Q: What does dielectric-dependent r²SCAN hybrid on r²SCAN geometries give for interstitial H at the perfect screw dislocation in indium(III) phosphide (InP) in F-43m, no. 216 (Burgers vector 1/2⟨110⟩, line along ⟨110⟩, core structure: glide set, reconstructed with a double period, one defect per 16.7 Å of line) (remark: the same calculation in r2SCAN missed its lab check in Si)?
A: The defect–dislocation binding energy for q = +1, positive for attraction is 1.06 eV.

Task: estimate the HSE06 on r²SCAN geometries result for Zn_i at the core of the vacancy-type Frank partial dislocation in elemental silicon (Si) in Fd-3m, no. 227 (Burgers vector 1/3⟨111⟩, line along ⟨110⟩, fault plane (111), core structure: 5/7 ring, with every atom fourfold, one defect per 15.4 Å of line) (remark: the same calculation in r2SCAN missed its lab check).
Answer: binding energy to the dislocation (positive = attractive) at a Fermi level 0.17 eV above the VBM 1.01 eV and binding energy to the dislocation (positive = attractive) at a Fermi level 0.92 eV above the VBM 1.59 eV